compound & space group & case & method & remark & result & lab value \\
\hline
CaAu$_{2}$In & Fm$\bar{3}$m & Ga at the Au position, 1 in 16 & r²SCAN+SOC & - & average DOS within approximately ±0.4 eV of the Fermi level 0.362 states/eV per atom & - \\
Zr2Ti2VN5 & R-3m & neutral Ti vacancy, 40-atom cell, from the pure elements & SevenNet-0 (machine-learned potential) & - & formation enthalpy 3.46 eV & - \\
LaY2Cu & P4/mmm & (110) surface, 9.9 Å film & HSE06 & - & work function 3.00 eV & - \\
Zn$_{2}$Ge$_{3}$O$_{8}$ & - & slab model of the (100) surface, about 10 Å thick (on the ordered crystal's own axes), with Cu for the outermost Zn & r2SCAN & - & total magnetic moment per atom 0.08 μ_B/atom & - \\
In$_{2}$SeS$_{4}$ & I4/m & - & PBEsol & - & V/N 23.6 A^3/atom & - \\
Ba$_{2}$LaCu$_{5}$S$_{6}$ & C2/m & Cl at the S position (3-fold site), 1 in 12 & HSE06 & doubtful: it includes the strain energy of another functional's geometry & substitution energy 0.83 eV & - \\
Ag2CdGeSe3Te & Cm & (010) surface, 16.8 Å film & HSE06 & - & average nearest-neighbor distance ⟨d$_{NN}$⟩ 2.499 angstrom; z$_{max}$ − z$_{min}$ of the slab's atomic positions 16.66 angstrom; minimum atomic pair distance r$_{min}$ 2.299 angstrom & - \\
CrVO4-type AlPO$_{4}$ & - & neutral Al vacancy, 48-atom cell & r2SCAN & - & theoretical widest gap in the density of states around E$_{F}$ 5.348 eV; theoretical HOMO-LUMO energy gap ΔE$_{HL}$ 0.000 eV & undoped AlPO4 (phase not stated): optical gap = 8.1 eV \\